First-principles data

| formula | symmetry | functional | remark | result |
|---|---|---|---|---|
| La$_6$Al$_2$GeS$_{14}$ | #143 | DFT-r2SCAN | - | stiffness coefficient c$_{11}$ 110 GPa; stiffness coefficient c$_{12}$ 39.5 GPa; stiffness coefficient c$_{13}$ 44.5 GPa; stiffness coefficient c$_{33}$ 78.3 GPa; stiffness coefficient c$_{44}$ 33.7 GPa; stiffness coefficient c$_{14}$ 2.1 GPa |
| AgMoF$_6$ | #2 | r2SCAN+U | - | stiffness coefficient c$_{24}$ 3.8 GPa; stiffness coefficient c$_{25}$ -3.8 GPa; stiffness coefficient c$_{26}$ 0.5 GPa; stiffness coefficient c$_{34}$ -0.8 GPa; stiffness coefficient c$_{35}$ 0.6 GPa; stiffness coefficient c$_{36}$ -0.1 GPa |
| Pd$_5$Cu$_4$Ag | #123 | DFT-r2SCAN | - | stiffness coefficient c$_{11}$ 187 GPa; stiffness coefficient c$_{12}$ 148 GPa; stiffness coefficient c$_{13}$ 154 GPa; stiffness coefficient c$_{33}$ 181 GPa; stiffness coefficient c$_{44}$ 95.4 GPa; stiffness coefficient c$_{66}$ 86.8 GPa |
| V$_4$Mn$_3$Ir | #47 | DFT-r2SCAN | - | stiffness coefficient c$_{44}$ 60.4 GPa; stiffness coefficient c$_{55}$ 95.7 GPa; stiffness coefficient c$_{66}$ 94.1 GPa |
| CaYCuTeSe$_2$ | #63 | r2SCAN+rVV10 | elastically unstable | stiffness coefficient c$_{11}$ 124 GPa; stiffness coefficient c$_{12}$ 29.7 GPa; stiffness coefficient c$_{13}$ 14.3 GPa; stiffness coefficient c$_{22}$ 69.3 GPa; stiffness coefficient c$_{23}$ 27.7 GPa; stiffness coefficient c$_{33}$ 90.0 GPa |
| BaCuMgF7 | P21/c | DFT-r2SCAN | - | stiffness coefficient c$_{44}$ 37.1 GPa; stiffness coefficient c$_{55}$ 37.6 GPa; stiffness coefficient c$_{66}$ 42.5 GPa; stiffness coefficient c$_{15}$ 9.4 GPa; stiffness coefficient c$_{25}$ -5.5 GPa; stiffness coefficient c$_{35}$ 6.1 GPa |
| ScNi4Si2 | P42/mnm | DFT-r2SCAN | - | stiffness coefficient c$_{11}$ 227 GPa; stiffness coefficient c$_{12}$ 135 GPa; stiffness coefficient c$_{13}$ 162 GPa; stiffness coefficient c$_{33}$ 262 GPa; stiffness coefficient c$_{44}$ 101 GPa; stiffness coefficient c$_{66}$ 101 GPa |
| CuSeO$_4$ | #15 | DFT-r2SCAN | - | stiffness coefficient c$_{46}$ 5.0 GPa |